CSe2 (Pbcn), at 6 GPa / DFT (LDA) / electron band mass 0.59 m_e
Ag1 Cu1 Hg1 Sn1 Te4 (I-4), +2.25% biaxial strain parallel to (001) / DFT (r2SCAN) / volume 32.9 Å^3/atom